When the gas-phase dissociative electron attachment e⁻ + RuEt(CO) → Ru(CO) + C2H5⁻ is calculated with PBE0-D3(BJ)//ωB97X-D3(BJ) (remark: not checked against measurements), the thermochemical threshold energy at 0 K is 2.77 eV.
We ran r2SCAN+rVV10//rev-vdW-DF2 on HCO(ads) on CoSi2(111) with Si termination (remark: the same calculation in rev-vdW-DF2 missed its lab check) and found that its formation energy (against CH4(g), H2O(g) and H2(g)) is 1.49 eV.
When antipolar orthorhombic (Pbca) HfO2 with Ca on 3.12% of the cation sites, compensating vacancies on 1.56% of the O sites and uncompensated vacancies on 1.56% of the O sites (stress-free, one quasi-random Hf31CaO62 cell) is calculated with r2SCAN meta-GGA (remark: not checked against measurements), the energy relative to the polar Pca21 phase is -12.6 meV per formula unit.
We ran optB88-vdW//rev-vdW-DF2 on Pt2Si (I4/mmm) and found that its harmonic enthalpy of formation at 298 K is -0.639 eV/atom.
When the reaction [C4H9S]* + Ru(EtCp)2 → EtCp* + [C4H9S]Ru(EtCp) (Ru(EtCp)2 = bis(ethylcyclopentadienyl)ruthenium) at a full inhibitor layer of butanethiol (bound by BuSH → C4H9S* + ½ H2; 5.6 per nm²) on bare TiN(100) (1.78 nm² cell) is calculated with rev-vdW-DF2//r2SCAN+rVV10 (remark: not checked against measurements; from a constrained structure, not a true saddle; its electronic state is in doubt; the reference layer relaxed to a lower form), the activation barrier (from the adsorbed state) is 8.01 eV.
When SiMe3(NMe2) adsorbed on a free monolayer of WSe2 (coverage 0.66 per nm², intact) is calculated with rev-vdW-DF2//r2SCAN+rVV10 (remark: not checked against measurements), the adsorption energy (negative if bound) is -0.50 eV.
When O-deficient orthorhombic Pca2_1 HfO2 with uncompensated vacancies on 1.56% of the O sites ((111) film at -2% biaxial strain, Hf32O63 cell) is calculated with DFT (PBEsol) (remark: not checked against measurements), the lattice constant a is 5.178 Å, the lattice constant b is 4.980 Å and the lattice constant c is 5.002 Å.
When the gas-phase reaction WO2Cl2 + HF → WO2FCl + HCl is calculated with CCSD(T)//PBE0-D3(BJ), the reaction enthalpy at 298 K is 2.6 kJ/mol.
We ran r2SCAN+rVV10 on the reaction [C2H3O2]* + MoCp2H2 → H* + [C2H3O2]MoH(C5H5)2* (MoCp2H2 = bis(cyclopentadienyl)dihydridomolybdenum) at a full inhibitor layer of acetic acid (bound by AcOH + OH* → C2H3O2* + H2O; 5.4 per nm²), less one molecule per cell, on a-Al2O3 slab with 7.2 surface OH per nm² (1.11 nm² cell) (remark: not checked against measurements; one patch of a glass that a learned potential made; the reference layer relaxed to a lower form; the slab has a lower form) and found that its reaction energy (from the separated reactants to the adsorbed products) is 1.24 eV.
We ran harmonic transition-state theory on optB88-vdW//rev-vdW-DF2 on the reaction SiCl2F2* → SiClF2* + Cl* on Si-terminated MnP-type RhSi(011) (axes b < a < c) (remark: the same calculation in rev-vdW-DF2 missed its lab check on barriers) and found that its log10 of the forward rate constant in s⁻¹ (200 °C) is 3.9, its log10 of the forward rate constant in s⁻¹ (300 °C) is 5.4, its log10 of the forward rate constant in s⁻¹ (400 °C) is 6.4, its log10 of the backward rate constant in s⁻¹ (300 °C, per site at unit coverages) is -5.4 and its log10 of the reaction probability per collision from the gas (300 °C) is -6.8.
We ran rev-vdW-DF2 on r2SCAN+rVV10 geometries on one hafnium atom on an unsupported, defect-free monolayer of 1H-MoSe2 (remark: not checked against measurements; the top is a crossing of two electronic states; a lower path may be missing; a trap on the path costs more to leave; the highest hop lies on one face, not in the crossing; assumes that the spin changes freely) and found that its barrier to pass through the sheet from where it lands is 0.26 eV.
We ran HSE06 on r2SCAN geometries on the O atom (of those within 4 Å) whose 1s level changes most at an O vacancy holding one H (charge +1) in amorphous indium gallium zinc oxide with an atomic ratio of In:Ga:Zn = 1:1:2 (remark: such values missed their lab check; a learned potential made the glass; some sites include a lasting rearrangement of the glass) and found that its size of the quadrupole coupling C_Q of ¹⁷O (mean over 17 sites) is 3.81 MHz, its size of the quadrupole coupling C_Q of ¹⁷O (lowest of 17 sites) is 1.79 MHz, its size of the quadrupole coupling C_Q of ¹⁷O (highest of 17 sites) is 6.17 MHz and its scatter (1σ) of the size of the quadrupole coupling C_Q of ¹⁷O (over 17 sites) is 1.41 MHz.
When 2H-MoS2 (P63/mmc) with As on 6.25% of the S sites (2.3×10²¹ cm⁻³) (bulk layered crystal, periodic array of neutral dopants, at the undoped r2SCAN+rVV10 lattice, no spin-orbit coupling) is calculated with TASK on r2SCAN+rVV10 geometries (remark: the same calculation in HSE06 missed its lab check; the band is ill-defined at some k-points; the mass is rough, as the band is strongly mixed), the optical effective mass of the holes is 0.982 m_e and the unscreened plasma energy is 1.80 eV.
When an O atom (bonded to 1 Ga and 2 Zn; 3.71 Å from the defect) at an O vacancy holding two H (charge +2; as one H on metal and a hydroxyl; the missing O was bonded to 4 Zn; nearest metals Zn at 2.1 Å, Zn at 2.2 Å, Zn at 2.3 Å, Zn at 2.8 Å and Zn at 3.7 Å) in amorphous gallium zinc oxide with an atomic Ga:Zn ratio of 1:5 is calculated with LAK on r2SCAN geometries (remark: such values missed their lab check; a learned potential made the glass), the quadrupole coupling C_Q of ¹⁷O is 5.80 MHz.
When amorphous W2N (melt-quenched, atoms at rest) is calculated with PBEsol + Kubo-Greenwood (remark: the same calculation in r2SCAN missed its lab check on glasses; a learned potential made the glass), the residual resistivity is 178 μΩ cm.
We ran B3LYP-D4/C-PCM with no outer waters on [Cu(C6H5O)(H2O)5]+ in water (octahedral, doublet, ligand bound by 1 phenolic O; ligand, in any protonation state: phenolate) and found that its highest harmonic wavenumber is 3836 cm-1.
When an O atom (bonded to C, and to Ga of the surface) of intact adsorbed CO2 on bare a-InGaZnO4 surface (coverage 0.86 per nm²) is calculated with PBEsol ΔSCF on r2SCAN+rVV10 geometries (remark: its lab check passed, but had no case like this; one small patch, and a learned potential made the glass; a bond of the surface opens), the core-level O 1s binding energy (from the vacuum level of the adsorbate-free surface, calibrated to one measured line) is 537.97 eV and the core-level O 1s binding-energy shift (relative to the substrate's own line) is 1.88 eV.
We ran r2SCAN meta-GGA on Ti diffusion via vacancies in MoSi2 (I4/mmm) (on Mo's site, paired with a vacancy of Mo) (remark: a structure wasn't relaxed in its final electronic state) and found that its Bader charge of Ti (in the lowest state) is 1.18 e, its magnetic moment of Ti (in the lowest state) is 0.0 μB, its relaxation volume (in the lowest state) is -1.9 Å³, its shortest Ti-Si distance (in the lowest state) is 2.58 Å and its shortest Ti-Mo distance (in the lowest state) is 3.20 Å.
We ran r2SCAN ΔSCF on r2SCAN+rVV10 geometries on an O atom (bonded to 3 Rh of the surface) of adsorbed atomic O on bare Rh(111) (coverage 1.01 per nm²) and found that its core-level O 1s binding energy (from the Fermi level, calibrated to one measured line) is 529.82 eV.
When an O atom (neighbours Ga at 1.87 Å (which has 4 O), Ga at 1.88 Å (4 O), Zn at 2.03 Å (4 O); 2.4 Å from the defect) at interstitial H (charge 0; as H on metal; nearest metals Zn at 1.8 Å, Ga at 2.2 Å, In at 2.5 Å, Ga at 3.2 Å and Ga at 3.4 Å) in amorphous indium gallium zinc oxide with an atomic ratio of In:Ga:Zn = 2:3:1 is calculated with HSE06 on r2SCAN geometries (remark: a learned potential made the glass; the structure isn't a minimum in HSE06; this form is never the stable one in HSE06), the net s spin on the atom (in its PAW sphere) is 0.003 electrons and the net p spin on the atom (in its PAW sphere) is 0.042 electrons.
When an N atom (in C2H6N; bonded to 2 C, and to 2 Co of the surface) of the adsorbed product of the step SiMe3* → SiMe2* + Me* (earlier: SiMe3(NMe2) dissociates at its bond to NMe2) on adsorbate-free Co(0001) (coverage 1.19 per nm²) is calculated with r2SCAN+rVV10 (remark: the product may have lower forms), the shortest bond length N-C is 1.46 Å, the longest bond length N-C is 1.47 Å, the shortest bond length N-Co (to the surface) is 1.99 Å, the longest bond length N-Co (to the surface) is 2.02 Å and the height above the adsorbate-free surface's top heavy atom is 1.8 Å.
We ran r2SCAN with semicore states on an O atom (bonded to 1 Ga and 2 Zn at 1.82 to 1.94 Å) in amorphous gallium zinc oxide with an atomic Ga:Zn ratio of 2:1 (defect-free, quenched sample 1) (remark: such values missed their lab check; a learned potential made the glass) and found that its quadrupole coupling C_Q of ¹⁷O is 4.47 MHz.
When a substitutional W atom in Cu (Fm-3m) is calculated with optB86b-vdW on r2SCAN geometries (remark: not checked against measurements), the solution energy (against bulk W) is 2.10 eV.
We ran harmonic transition-state theory on optB88-vdW//rev-vdW-DF2 on SiCl3_ads → SiCl2_ads + Cl_ads on silicon-terminated NbSi2(10-12) (remark: the same calculation in rev-vdW-DF2 missed its lab check on barriers) and found that its log10 of the forward rate constant in s⁻¹ (200 °C) is 10.9, its log10 of the forward rate constant in s⁻¹ (300 °C) is 11.1, its log10 of the forward rate constant in s⁻¹ (400 °C) is 11.3 and its log10 of the backward rate constant in s⁻¹ (300 °C, per site at unit coverages) is 7.7.
When the transition state of the gas-phase silylation Ni(CH2CHCH2)Cp + SiH2Cl2 → Ni(SiHCl2)Cp + CH3CHCH2 (singlet path) is calculated with ωB97X-D3(BJ), the Ni-C distance (breaking bond) is 1.98 Å, the Ni-C Mayer bond order (breaking bond) is 0.82, the H-Si distance (breaking bond) is 2.24 Å, the H-Si Mayer bond order (breaking bond) is 0.12, the Ni-Si distance (forming bond) is 2.17 Å and the Ni-Si Mayer bond order (forming bond) is 0.80.
When the gas-phase dissociation SiMe3(OCH2CF3) → SiMe2(OCH2CF3) + CH3 is calculated with r2SCAN-D4//ωB97X-D3(BJ) (remark: not checked against measurements), the bond dissociation energy at 0 K is 3.67 eV.
We ran PBE0-D3(BJ)//ωB97X-D3(BJ) on the gas-phase DEA reaction YFCl2 + e⁻ → YCl2⁻ + F (remark: not checked against measurements) and found that its thermochemical threshold energy at 0 K is 5.27 eV.
When the reaction O-H* + VO(OiPr)3 → O-VO(OiPr)2* + iPrOH (first ligand exchange) on α-cristobalite SiO2(101) with 4.9 single silanols per nm² (1.63 nm² cell) is calculated with r2SCAN+rVV10, the zero-point correction to the activation barrier (from the adsorbed state) is -0.07 eV, the zero-point correction to the transition-state energy (relative to the separated reactants) is -0.07 eV, the zero-point correction to the adsorption energy before reaction is 0.00 eV and the zero-point correction to the reaction energy (from the separated reactants to the separated products) is 0.01 eV.
When a Si atom (in H2ISi; bonded to 2 H and I, and to Si of the surface) of reacted SiH2I2 (split into H2ISi (on Si) and I (on Si)) on Si(100)-p(2×2) (clean, buckled dimers) (coverage 0.85 per nm²) is calculated with r2SCAN on r2SCAN+rVV10 geometries (remark: other products may be lower), the Bader charge of Si (ground state) is 1.52 e.
We ran r2SCAN+rVV10 on a freestanding (110) film of cubic-phase CeO2 (fluorite, space group Fm-3m) with a thickness of 7 cation layers (bare) (remark: the same calculation in HSE06 missed its lab check; the k-mesh can miss a band edge) and found that its ionisation energy (from the bulk band edge, mean of both faces) is 5.50 eV.
When the reaction Mo(acac)2* → Mo(acac)* + acac* on Mo(321) (acac: acetylacetonate) is calculated with harmonic transition-state theory on RPBE//rev-vdW-DF2 (remark: an earlier saddle may be higher), the log10 of the forward rate constant in s⁻¹ (200 °C) is 13.0, the log10 of the forward rate constant in s⁻¹ (300 °C) is 13.1, the log10 of the forward rate constant in s⁻¹ (400 °C) is 13.1 and the log10 of the backward rate constant in s⁻¹ (300 °C, per site at unit coverages) is 2.5.
We ran ωB97M-V//ωB97X-D3(BJ) (ωB97X-V for some structures) on the gas-phase oxidative-addition pathway from Ru(C6H6) + HI to RuH(C6H6)I (remark: this method missed its lab check on activation energies) and found that its activation enthalpy at 298 K (from separated reactants, triplet path) is -61.2 kJ/mol.